First-principles data

crystal  symmetry  system  theory  remark  theoretical band gap [eV]  measured
SrHOBr  P6_3mc  -  TASK  -  7.44  -
TaPb2FeO6  I4/m  -  r2SCAN  not the ground state  1.32  -
FeRe7  Fm-3m  lattice fixed to that of Mn7Fe  HSE06  -  0.00  -
Sn2Fe5Ge  I4/mmm  -  PBEsol+DMFT  -  0.00  -
GaAuCd2Se4  I-42m  -  HSE06  -  0.79  -
CuYGeS3  P2_1/m  -  HSE06  -  1.90  -
C9H6AuClN3PS3  P-1  at 2 GPa  rVV10  -  2.62  -
BaGa2Al2O7  R32  -  HSE06  -  4.42  -
Zr3S2Se2Te2  P-3m1  under biaxial strain of +2% in the (0001) plane  HSEsol  -  0.33  -
C9H6CrO3  P2_1/m  at 2 GPa  HSE06+D3  -  4.26  -
Al2PAs  P-4m2  -  r2SCAN  -  1.58  -
In2PdBr4Cl2  I4/mmm  -1.5% strain applied along the [001] axis  HSE06  -  0.83  -
Se  C2221  -3% uniaxial strain along [010]  HSE12  -  1.93  unstrained Se (P3121): band gap 1.79 eV
Pt7Ta  Fm-3m  -  r2SCAN  -  0.00  -
Y4Co4InGa  C2  spins ferromagnetic  HSE06  -  0.00  -
CrPd8  I4/mmm  spins alternating (001) planes  PBEsol  -  0.00  -